Calculated properties

GGA-PBEsol gives the V_Zn^{×} defect (5-fold site) in Ca2Zn3Ga4Si (P-4m2) (30-atom cell) a N(E) within ~0.4 eV of E_F of 0.298 states/eV per atom.
GGA-PBEsol predicts that the Cd_Mg defect in MgPt2Ga (I4/mmm) (1 in 8) has a N(E) within ~0.4 eV of E_F of 0.252 states/eV per atom.
v2-sregTM predicts that In2BSb3 (I-4m2) has a N(E) within ~0.4 eV of E_F of 0.147 states/eV per atom.
GGA-PBEsol gives NiAu3 (P4/mmm) (remark: doubtful: the average over energy may be far from the value at the Fermi level itself, and can even change the other way) a N(E) within ~0.4 eV of E_F of 0.921 states/eV per atom.
HSEsol gives a neutral Mg interstitial in D019 Mg3Y (P63/mmc) (24-atom cell) a N(E) within ~0.4 eV of E_F of 0.522 states/eV per atom.
r2SCAN+rVV10 gives Sr2Zn4AlSn3 (C222) a N(E) within ~0.4 eV of E_F of 0.217 states/eV per atom.
PBEsol+D3(BJ) gives CuGePS (R3m) a N(E) within ~0.4 eV of E_F of 0.122 states/eV per atom.
DFT-LDA predicts that the Hf_Nb defect in Ti2NbSn (P42/mmc) (1 in 8) has a N(E) within ~0.4 eV of E_F of 1.412 states/eV per atom.
MS-PBEl predicts that NbMoSi2C4 (P3m1) has a N(E) within ~0.4 eV of E_F of 0.444 states/eV per atom.
r2SCAN+rVV10 predicts that the Li_Mg defect (site 2 of 3) in Mg5Sb (Cmmm) (1 in 30) has a N(E) within ~0.4 eV of E_F of 0.362 states/eV per atom.
DFT-LDA predicts that the Hf_Zr defect (15-fold site) in Zr3AlS (Cmcm) (1 in 18) has a N(E) within ~0.4 eV of E_F of 0.702 states/eV per atom.
r²SCAN predicts that the Cu_Se^{×} defect (next to 3 Cu and 1 Ge) in TiCu6GeSe8 (I-4m2) (32-atom cell) has a N(E) within ~0.4 eV of E_F of 0.496 states/eV per atom.
HSEsol predicts that WMo9Ge6 (C2) has a N(E) within ~0.4 eV of E_F of 0.476 states/eV per atom.
r²SCAN predicts that the B_C defect (site 4 of 6) in Sn2Si5C6Ge (R3m) (1 in 18) has a N(E) within ~0.4 eV of E_F of 0.050 states/eV per atom.
GGA-PBEsol gives the Ge_Si defect (next to 2 Hf, 2 Mo and 2 Pt) in HfMoPt4Si6 (Pm) (1 in 12) a N(E) within ~0.4 eV of E_F of 0.281 states/eV per atom.
r2SCAN+SOC predicts that the Sb_Ge defect in Mo4GaGeC2 (P-6m2) (1 in 4) has a N(E) within ~0.4 eV of E_F of 0.560 states/eV per atom.
GGA-PBEsol gives the F_N defect (next to 3 Mo and 3 Ru) in TiMo2RuN4 (P-3m1) (1 in 16) a N(E) within ~0.4 eV of E_F of 0.548 states/eV per atom.
GGA-PBEsol predicts that a neutral As vacancy (site 2 of 2) in Ca8As5S (I-4) (28-atom cell) has a N(E) within ~0.4 eV of E_F of 0.104 states/eV per atom.
GGA-PBEsol predicts that Cu substituting for Pd in RuPt6Pd (P4/mmm) (1 in 4) has a N(E) within ~0.4 eV of E_F of 1.383 states/eV per atom.
r²SCAN predicts that the Ca_Au^{×} defect in CaAuZn2Ge (I4mm) (25-atom cell) has a N(E) within ~0.4 eV of E_F of 0.307 states/eV per atom.
DFT-LDA gives the Ni_Zr defect in Zr3O (P6322) (1 in 18) a N(E) within ~0.4 eV of E_F of 0.746 states/eV per atom.
HSE predicts that a neutral W vacancy (site 2 of 2) in Hf2ZrW3C6 (C2/m) (24-atom cell) has a N(E) within ~0.4 eV of E_F of 0.182 states/eV per atom.
r2SCAN+D3(BJ)+SOC predicts that YRu2GeC (Cmcm) has a N(E) within ~0.4 eV of E_F of 0.568 states/eV per atom.
HSEsol gives Cu2SiSe3 (Imm2) a N(E) within ~0.4 eV of E_F of 0.025 states/eV per atom.